Simulation summary

Q: What does DFT-LDA give for Mg2CdZnO4 in P-4m2?
A: The lowest zone-center optical phonon frequency (negative if imaginary) is 79.52 cm^-1.

Q: What does DFT (PBEsol) give for MgGeAs2 in Pna21?
A: The lowest zone-center optical phonon frequency (negative if imaginary) is 49.07 cm^-1.

Task: estimate the hybrid DFT (HSE06) result for φ-AgIn2 in I4/mcm (-1% biaxial strain in the (001) plane).
Answer: calculated electronic band gap 0.0 eV
Measurements on unstrained AgIn2 (C16, I4/mcm) find a band gap of 0 eV (a metal, no gap).

Q: What does DFT (r2SCAN) give for BiSbO$_3$ in Pna2$_1$, #33 (-1.5% uniaxial strain along [100])?
A: The E$_{strained}$ − E$_{unstrained}$ is 0.890 meV per atom and the uniaxial normal stress (compression negative) is -1.051 GPa.

Q: What does DFT (r2SCAN) give for NbRhPb in F-43m (remark: without LO-TO splitting)?
A: The highest optical phonon frequency at Γ is 206 cm^-1.

Task: estimate the DFT (PBEsol) result for TiInSeS in R3m.
Answer: enthalpy of formation -1.0 eV atom⁻¹

Task: estimate the DFT (r2SCAN) result for FePdCu2 in P4mm (+2% uniaxial strain along [100], other dimensions held).
Answer: mean nearest-neighbour distance 2.561 Å, minimum distance from Fe to its nearest neighbors 2.578 Å and longest Fe–X distance (X = first-shell neighbor) 2.730 Å

Task: estimate the GFN1-xTB (tight binding) result for Al$_5$P$_4$Sb in Imm2, #44.
Answer: bulk modulus B$_0$ 71 GPa